Computed values

PET-OMat-S (machine-learned potential) predicts that a neutral Zn-site vacancy (VZn) (next to 4 Sc and 4 Zr) in Zn3Zr2Sc (P4/mmm) (24-atom cell, from the pure elements) has a formation energy of 1.68 eV. r²SCAN gives a neutral Au-site vacancy (VAu) (site 3 of 4) in Au5Ba2Ge3 (P-4m2) (30-atom cell, from the pure elements) a formation energy of 0.95 eV. N12 gives a neutral N-site vacancy (VN) in NiCoLa2N (P4/mmm) (30-atom cell, from the pure elements) a formation energy of 3.07 eV. HSE06 gives a neutral Pd-site vacancy (VPd) in Pd4SrSi2 (P42/mnm) (28-atom cell, from the pure elements) (remark: doubtful: it includes the strain energy of another functional's geometry) a formation energy of 2.21 eV. r²SCAN predicts that neutral O at an interstitial site (O_i) in TlGeVCl6 (P312) (27-atom cell, from the pure elements) has a formation energy of 0.06 eV. SevenNet-l3i5 (machine-learned potential) gives a neutral Pr-site vacancy (VPr) in PrBa2SbO6 (R-3) (40-atom cell, from the pure elements) a formation energy of 11.18 eV. PBEsol gives a neutral S vacancy (next to 1 Ga and 3 In) in In5GaS8 (I-4) (28-atom cell, from the pure elements) a formation energy of 1.62 eV. SCAN gives a neutral Te-site vacancy (VTe) (site 2 of 2) in Bi3Te2Se (P-3m1) (36-atom cell, from the pure elements) (remark: doubtful: it includes the strain energy of another functional's geometry) a formation energy of 1.64 eV. PBEsol gives a neutral Sc-site vacancy (VSc) (site 3 of 3) in ordered Sc0.5Al0.5N (Cm) (36-atom cell, from the pure elements) a formation energy of 8.68 eV. PBEsol predicts that a neutral Fe vacancy in Mg2FeH6 (Fm-3m) (36-atom cell, from the pure elements) (remark: doubtful) has a formation energy of 6.62 eV. HSE06 predicts that the neutral Zn self-interstitial (Zn_i) in ZnLaSi (P63/mmc) (24-atom cell, from the pure elements) (remark: doubtful: it includes the strain energy of another functional's geometry) has a formation energy of 1.26 eV. PBEsol predicts that a neutral Sb antisite on the In site (SbIn) in InCa3NSb2 (Immm) (35-atom cell, from the pure elements) has a formation energy of 0.37 eV. r²SCAN+rVV10 predicts that a neutral Sr-site vacancy (VSr) (next to 4 S and 2 Se) in ordered SrS0.2Se0.8 (I4/mmm) (30-atom cell, from the pure elements) (remark: doubtful: it includes the strain energy of another functional's geometry) has a formation energy of 7.88 eV. HSE06 gives a neutral O-site vacancy (VO) (site 5 of 5) in K2N2O5 (P1) (54-atom cell, from the pure elements) (remark: doubtful: it includes the strain energy of another functional's geometry) a formation energy of 2.55 eV. PET-OMat-S (machine-learned potential) gives a neutral In antisite on the Sc site (InSc) (site 3 of 3) in In4ZrSc5 (P4/mmm) (40-atom cell, from the pure elements) a formation energy of 0.11 eV. HSE06 predicts that a neutral Ti-site vacancy (VTi) in ordered Hf0.5Ti0.5NiCuGa (P-4m2) (32-atom cell, from the pure elements) (remark: doubtful: it includes the strain energy of another functional's geometry) has a formation energy of 0.38 eV. LDA predicts that a neutral O-site vacancy (VO) (next to 3 Mg and 1 Sn) in ordered Mg2Sn0.5Si0.5O4 (C2/m) (28-atom cell, from the pure elements) (remark: doubtful: it includes the strain energy of another functional's geometry) has a formation energy of 4.98 eV. TM gives a neutral Mo vacancy in Nb3MoN4 (P-6m2) (32-atom cell, from the pure elements) (remark: doubtful: it includes the strain energy of another functional's geometry) a formation energy of -0.04 eV. PBEsol gives a neutral Mg-site vacancy (VMg) in La7Mg (Fm-3m) (32-atom cell, Mg-rich) a formation energy of 1.90 eV. r²SCAN predicts that a neutral Cu interstitial in In2Al4P5Sb (P3m1) (36-atom cell, from the pure elements) has a formation energy of 1.76 eV. PET-OMAD-S (machine-learned potential) predicts that a neutral As-site vacancy (VAs) (site 1 of 3) in ordered In0.125Ga0.875P0.625As0.375 (Cm) (32-atom cell, from the pure elements) has a formation energy of 2.94 eV. PET-OMat-S (machine-learned potential) predicts that a neutral He interstitial in CaAg5In (I-4m2) (28-atom cell, from the pure elements) has a formation energy of 1.05 eV. PBEsol gives a neutral F-site vacancy (VF) (site 1 of 4) in TiInTlF6 (Cm) (36-atom cell, from the pure elements) a formation energy of 4.79 eV. PET-OMat-S (machine-learned potential) predicts that a neutral In interstitial in In3Al2N5 (Imm2) (30-atom cell, from the pure elements) has a formation energy of 6.98 eV.